Calculations on CePt2Si2 in No. 129 with DFT (r2SCAN) yield a density of 10.92 g/cm³, an energy above competing phases of -92 meV/atom, a cohesive energy of 6.11 eV/atom and a states at Fermi level of 0.59 per eV per atom.
Calculations on Ag7Zn(P2O7)4 in C2 with hybrid DFT (HSE06) (remark: the magnetic order is undecided) yield a magnetic moment of 0.02 μB/atom.